formula & symmetry & functional & result \\
\hline
intermetallic Zr₂Pt₂GaAl & P6̄m2 & PET-OMat-S (machine-learned potential) & elastic stiffness constant C44 36.27 GPa; Voigt-Reuss-Hill Poisson ratio ν_VRH 0.344; longitudinal wave velocity of the polycrystalline aggregate 4.450 km/s; vt (polycrystal) 2.173 km/s; ΘD (elastic) 280.6 K \\
intermetallic NiSnPd₃Al & P6̄m2 & PET-OMat-S (machine-learned potential) & elastic stiffness constant C44 11.03 GPa; Voigt-Reuss-Hill Poisson ratio ν_VRH 0.408 \\